Simulation summary

- Cu3 K1 S2 (C2/m): r²SCAN, of the electrons alone, at long wavelengths refractive index anisotropy (Δn) 0.489
- KCuCd2S3 (Ama2), element: K: a learned potential, harmonic, on a structure that the potential relaxed and DFT didn't lowest zone-center optical phonon frequency (MLIP, imaginary shown as negative) 23 cm-1, MLIP highest zone-center phonon frequency without the non-analytical correction 366 cm-1, MLIP-predicted frequency of the softest cell-doubling mode (negative for an unstable mode) -16 cm-1, most negative phonon frequency (MLIP, 0 if no imaginary modes) -16 cm-1, MLIP maximum phonon frequency 368 cm-1